DFT results

crystal & symmetry & case & method & remark & result \\
\hline
baddeleyite-type hafnia & - & complex of Hf-site Mg and O-site S, charge +2, at a 3-fold site of O, C1 symmetry, local vibrational mode: the highest of 2, mainly a stretch of O-S & DFT (r2SCAN) & its lab check passed, but had no case like this & harmonic isotope shift for ³²S → ³⁴S at the S atom of the defect -7.3 cm-1; harmonic wavenumber shift Δν for ¹⁸O-for-¹⁶O substitution at one oxygen atom 1.57 Å from the defect's sulfur -35.4 cm-1 \\
3C-gallium(III) phosphide & - & complex of P-site O and H in an interstitial position, charge 0, C3v symmetry, local vibrational mode: the 3rd highest of 4, shared by the defect's O and H, 2-fold degenerate & DFT (r2SCAN) & the cell may be too small & harmonic ¹⁶O → ¹⁸O isotope shift for the defect O atom -14.4 cm-1 \\
wurtzite GaN & P63mc & In on Ga's site next to Si on Ga's site, charge +1, C1 symmetry, local vibrational mode: the 6th highest of 7, in a phonon gap & DFT (r2SCAN) & its lab check passed, but had no case like this & ²⁸Si→³⁰Si isotope shift of the harmonic frequency for the defect's Si atom -5.8 cm-1 \\
MgO & Fm-3m & Al on Mg's site next to B on Mg's site, charge +2, Cs symmetry, local vibrational mode: the 4th highest of 4 & DFT (r2SCAN) & its lab check passed, but had no case like this & ¹¹B→¹⁰B isotope shift of the harmonic frequency for the defect's B atom 20.6 cm-1 \\
bixbyite indium(III) oxide & Ia-3 & complex of In-site Ge and O-site N, charge +3, C1 symmetry, local vibrational mode: the highest of 2, mainly a stretch of O-N & DFT (r2SCAN) & its lab check passed, but had no case like this & isotopic shift in harmonic frequency on replacing the defect's ¹⁴N with ¹⁵N -18.7 cm-1; harmonic wavenumber shift Δν for ¹⁸O-for-¹⁶O substitution at one oxygen atom 1.36 Å from the defect's nitrogen -29.1 cm-1 \\
zinc-blende SiGe & - & complex of O in an interstitial position and O in an interstitial position, an ordered alloy, charge 0, Cs symmetry, local vibrational mode: the 4th highest of 7, mainly a stretch of Ge-O & DFT (r2SCAN) & - & change in harmonic vibrational wavenumber when oxygen-18 replaces both oxygen-16 atoms of the defect -15.0 cm-1 \\
zinc-blende aluminum arsenide & F-43m & As-site C, charge -1, Td symmetry, local vibrational mode: the 4th highest of 4, mostly of atoms other than the defect's C, 3-fold degenerate, in a phonon gap & DFT (r2SCAN) & its lab check passed, but had no case like this & harmonic vibrational frequency shift on substituting ¹³C for the defect's ¹²C -1.0 cm-1 \\
rutile germania & - & complex of Ge-site Si and the O vacancy, charge +2, C2v symmetry, local vibrational mode: the only one, mainly a stretch of O-Si & DFT (r2SCAN) & its lab check passed, but had no case like this & ²⁸Si→³⁰Si isotope shift of the harmonic frequency for the defect's Si atom -4.4 cm-1; harmonic wavenumber shift Δν for ¹⁸O-for-¹⁶O substitution at one oxygen atom 1.66 Å from the defect's silicon -35.3 cm-1 \\